We ran r2SCAN+rVV10 on PdGeS (Pca2_1) and found that its formation energy per atom is -0.51 eV per atom. We ran r²SCAN on PbHf2O5 (Pmmn) and found that its formation energy per atom is -3.03 eV per atom. When Na3BiO4 (P2/c) is calculated with r²SCAN, the formation energy per atom is -1.54 eV per atom. As measured, Na3BiO4 (P2/c) has a formation enthalpy of -288 kcal/mol (298 K). We ran r²SCAN on Sn16O31 (Fmm2) (no spin) and found that its formation energy per atom is -1.81 eV per atom. We ran r²SCAN on K2AuHg (P21/m) and found that its formation energy per atom is -0.32 eV per atom. We ran r²SCAN on LiHf2N3 (Immm) and found that its formation energy per atom is -1.78 eV per atom. We ran r²SCAN on Ta4AlC3 MAX phase and found that its formation energy per atom is -0.66 eV per atom. When Ti2AsS (P-6m2) is calculated with r²SCAN, the formation energy per atom is -1.28 eV per atom.